| Formula | Symmetry | System | Theory | Remark | Specific surface energy [J/m2] | experiment |
|---|---|---|---|---|---|---|
| hexagonal zirconium monophosphide(10-10) surface | - | - | r2SCAN meta-GGA | - | 1.37 | - |
| monoclinic Ga4Sc3La2(30-2) surface | #14 | - | r²SCAN+rVV10 | - | 1.37 | - |
| monoclinic V3Nb4FeSe20(20-3) surface | #6 | - | r²SCAN+rVV10 | - | 0.27 | - |
| Bi4ZnO9 | P2/c | (111) surface | r2SCAN meta-GGA | - | 0.56 | - |
| orthorhombic Al4FePu(102) surface | #51 | - | r2SCAN meta-GGA | - | 1.55 | - |
| triclinic TcIn32Hg7Se24(-211) surface | #1 | - | r²SCAN+rVV10 | perhaps lowered by a distortion | 0.46 | - |
| tetragonal Zr2N(101) surface | #136 | - | r2SCAN meta-GGA | - | 2.31 | - |
| MgGa2SiN4 | Pmn21 | (110) surface | r2SCAN meta-GGA | - | 1.80 | - |
| orthorhombic InMg2PN4(230) surface | #31 | - | r2SCAN meta-GGA | - | 1.60 | - |
| orthorhombic Nb2B3(151) surface | #63 | - | r2SCAN meta-GGA | - | 2.74 | - |
| SmBi3O6 | Pa-3 | (111) surface | r2SCAN meta-GGA | - | 0.55 | - |
| Ba2AgInO4 | P4/mmm | (210) surface | r2SCAN meta-GGA | - | 0.83 | - |
| rhombohedral ReTi11B24(11-23) surface | #166 | - | r2SCAN meta-GGA | - | 3.48 | - |
| orthorhombic Ta3Ti2B6(111) surface | #65 | - | r2SCAN meta-GGA | - | 3.33 | - |
| SiPN3 | P21 | (100) surface | r2SCAN meta-GGA | - | 1.72 | - |
| monoclinic Au6Ca(100) surface | #15 | - | r2SCAN meta-GGA | - | 0.90 | - |
| monoclinic ZnCu2SiTe2Se2(11-1) surface | #5 | - | r²SCAN+rVV10 | - | 0.50 | - |
| monoclinic CdAg3Mg6(10-2) surface | #11 | - | r2SCAN meta-GGA | - | 0.83 | - |
| hexagonal Sn2Zn3Rh2(10-12) surface | #194 | - | r2SCAN meta-GGA | - | 1.18 | - |
| moissanite-6H (silicon carbide) | - | (20-23) surface plane | r2SCAN meta-GGA | may be polar | 3.57 | SiC (phase not stated): mean surface energy 2.8 J/m² (ceramic) |
| orthorhombic V2Te2O9(110) surface | #43 | - | r²SCAN+rVV10 | - | 0.64 | - |
| parakeldyshite (ZrNa2Si2O7) | - | (121) surface plane | r2SCAN meta-GGA | - | 1.11 | - |
| monoclinic ZrCu2Te3(100) surface | #12 | - | r2SCAN meta-GGA | - | 0.25 | - |
| tetragonal GaZn2AgO4(101) surface | #121 | - | r2SCAN meta-GGA | - | 0.91 | - |
| hexagonal Ni4PrB(11-23) surface | #191 | no spin | RPBE | - | 1.54 | - |
| FePd5 | Cmmm | (151) surface | r2SCAN meta-GGA | - | 1.73 | - |
| monoclinic SnHgCu2Te2S2(001) surface | #5 | - | r²SCAN+rVV10 | - | 0.50 | - |
| monoclinic C6O10N10F2(10-3) surface | #14 | - | r²SCAN+rVV10 | - | 0.13 | - |
| Mn3GeC | Pm-3m | (100) surface | r2SCAN meta-GGA | - | 1.30 | - |
| orthorhombic K4P3(011) surface | #63 | - | r2SCAN meta-GGA | perhaps lowered by a distortion | 0.33 | - |
| tetragonal Fe3Mn2Ge(001) surface | #141 | - | r2SCAN meta-GGA | - | 1.69 | - |
| Zr3Pd4 | R-3 | (02-21) surface | r²SCAN+rVV10 | - | 2.03 | - |